Computed values

## amorphous Al2O3 with 7.2 F per nm², surface F atom (bonded to Al, and to In of the adsorbate; 0.1 Å below the adsorbate-free surface's top heavy atom; one of 2 alike) beside reacted InMe3 (split into C2H6In (on F) and CH3 (on Al)), coverage 0.90 per nm²
PBEsol ΔSCF on r2SCAN+rVV10 geometries results
remark: its lab check passed, but had no case like this; one small patch, and a learned potential made the glass; the surface is metastable, as it has a lower form; other products may be lower
E_B(F 1s) (adsorbate-free surface E_vac = 0, calibrated to one experimental line): 692.49 eV

## α-cristobalite SiO2(101) surface with 4.9 single silanol groups per nm², F atom (bonded to Nb) of intact adsorbed NbF5, 0.61 nm⁻² coverage
r2SCAN ΔSCF on r2SCAN+rVV10 geometries results
remark: its lab check passed, but had no case like this
E_B(F 1s) (adsorbate-free surface E_vac = 0, calibrated to one experimental line): 692.23 eV

## non-crystalline HfO2 carrying 6.7 OH per nm² of surface, F atom (bonded to W; accepting an H bond from O; one of 4 alike) of intact adsorbed WF6, 0.84 nm⁻² coverage
HSE06 ΔSCF on r2SCAN+rVV10 geometries results
remark: its lab check passed, but had no case like this; one small patch, and a learned potential made the glass; partly dissociated, with a bond stretched by over 18%; a bond of the surface opens
E_B(F 1s) (adsorbate-free surface E_vac = 0, calibrated to one experimental line): 689.67 eV